Computed values

Within r²SCAN+rVV10, adsorbed HCOOH on bare Cu(100) (molecular adsorbate, areal density 0.99 nm⁻²) is found to have a deformation energy of the substrate of 0.04 eV, a molecular deformation energy on adsorption of 0.07 eV, an interaction energy (E_int) of the distorted fragments, adsorbate and surface of -0.81 eV, a dispersion component of the adsorption energy from the nonlocal correlation functional of -0.21 eV, a zero-point vibrational energy difference upon adsorption of 0.01 eV and a highest harmonic vibrational frequency of the adsorbate of 3144 cm⁻¹. AsH3 on fluorinated monoclinic HfO2(001) with F_br at 7.6 nm⁻² (molecular adsorbate, areal density 0.95 nm⁻²) was studied in r²SCAN+rVV10 (remark: one of several forms of this termination; the surface is metastable, as it has a lower form), where its deformation energy of the substrate equals 0.13 eV, its molecular deformation energy on adsorption equals 0.06 eV, its interaction energy (E_int) of the distorted fragments, adsorbate and surface equals -0.93 eV, its dispersion component of the adsorption energy from the nonlocal correlation functional equals -0.21 eV, its zero-point vibrational energy difference upon adsorption equals 0.07 eV and its highest harmonic vibrational frequency of the adsorbate equals 2277 cm⁻¹. Within r²SCAN+rVV10, HNMe2 adsorbed on fluorinated bixbyite In2O3(111), with 10.1 F per nm² (molecular adsorbate, areal density 0.56 nm⁻²) (remark: one of several forms of this termination) is found to have a deformation energy of the substrate of 0.42 eV, a molecular deformation energy on adsorption of 0.06 eV, an interaction energy (E_int) of the distorted fragments, adsorbate and surface of -2.29 eV and a dispersion component of the adsorption energy from the nonlocal correlation functional of -0.31 eV. Within r²SCAN+rVV10, Ru(EtCp)2 adsorbed on bare MgO(100) (molecular adsorbate, areal density 0.71 nm⁻²) is found to have a deformation energy of the substrate of 0.00 eV, a molecular deformation energy on adsorption of 0.08 eV, an interaction energy (E_int) of the distorted fragments, adsorbate and surface of -0.90 eV and a dispersion component of the adsorption energy from the nonlocal correlation functional of -0.57 eV. tricarbonyl(1,3-cyclohexadiene)ruthenium adsorbed on bare W(110) (coverage 0.88 per nm², intact) was studied in r²SCAN+rVV10 (remark: partly dissociated, with a bond stretched by over 18%), where its deformation energy of the substrate equals 0.63 eV, its molecular deformation energy on adsorption equals 7.40 eV and its interaction energy (E_int) of the distorted fragments, adsorbate and surface equals -14.04 eV. Within r²SCAN+rVV10, W(CO)6 adsorbed on bare AlN(10-10) (coverage 1.08 per nm², intact) (remark: at best metastable, as a reacted form is lower in r2SCAN+rVV10; a bond of the surface opens) is found to have a deformation energy of the substrate of 4.46 eV, a molecular deformation energy on adsorption of 6.36 eV, an interaction energy (E_int) of the distorted fragments, adsorbate and surface of -14.83 eV and a dispersion component of the adsorption energy from the nonlocal correlation functional of -0.71 eV. SiH2(NHtBu)2 adsorbed on bare rutile TiO2(110) (coverage 0.65 per nm², intact) was studied in r²SCAN+rVV10 (remark: at best metastable, as a reacted form is lower in r2SCAN+rVV10), where its deformation energy of the substrate equals 0.75 eV, its molecular deformation energy on adsorption equals 1.21 eV, its interaction energy (E_int) of the distorted fragments, adsorbate and surface equals -3.98 eV and its dispersion component of the adsorption energy from the nonlocal correlation functional equals -0.99 eV. adsorbed N2H4 on bare Ni(111) (molecular adsorbate, areal density 1.20 nm⁻²) was studied in r²SCAN+rVV10, where its deformation energy of the substrate equals 0.14 eV, its molecular deformation energy on adsorption equals 0.26 eV, its interaction energy (E_int) of the distorted fragments, adsorbate and surface equals -1.86 eV, its dispersion component of the adsorption energy from the nonlocal correlation functional equals -0.30 eV, its zero-point vibrational energy difference upon adsorption equals 0.07 eV and its highest harmonic vibrational frequency of the adsorbate equals 3472 cm⁻¹. SiMe3(NMe2) adsorbed on bare 4H-SiC(11-20) (molecular adsorbate, areal density 0.93 nm⁻²) was studied in r²SCAN+rVV10 (remark: at best metastable, as a reacted form is lower in r2SCAN+rVV10), where its deformation energy of the substrate equals 0.48 eV, its molecular deformation energy on adsorption equals 0.62 eV, its interaction energy (E_int) of the distorted fragments, adsorbate and surface equals -2.87 eV and its dispersion component of the adsorption energy from the nonlocal correlation functional equals -0.60 eV. Within r²SCAN+rVV10, ethanethiol adsorbed on clean TaC(100) (molecular adsorbate, areal density 0.78 nm⁻²) is found to have a deformation energy of the substrate of 0.10 eV, a molecular deformation energy on adsorption of 0.04 eV, an interaction energy (E_int) of the distorted fragments, adsorbate and surface of -1.25 eV and a dispersion component of the adsorption energy from the nonlocal correlation functional of -0.36 eV. Within r²SCAN+rVV10, CoCp(CO)2 adsorbed on hydroxylated wurtzite ZnO(10-10), with 3.0 terminal OH, 3.0 bridging OH and 3.0 H2O per nm² (coverage 0.75 per nm², intact) is found to have a deformation energy of the substrate of 0.02 eV, a molecular deformation energy on adsorption of 0.00 eV, an interaction energy (E_int) of the distorted fragments, adsorbate and surface of -0.64 eV and a dispersion component of the adsorption energy from the nonlocal correlation functional of -0.37 eV. Mo(CO)6 on a fluorinated bixbyite Y2O3(111) slab with 3.1 F in bridging sites per nm² (molecular adsorbate, areal density 0.52 nm⁻²) was studied in r²SCAN+rVV10 (remark: a bond of the surface opens), where its deformation energy of the substrate equals 5.51 eV, its molecular deformation energy on adsorption equals 3.19 eV, its interaction energy (E_int) of the distorted fragments, adsorbate and surface equals -9.96 eV and its dispersion component of the adsorption energy from the nonlocal correlation functional equals -0.58 eV.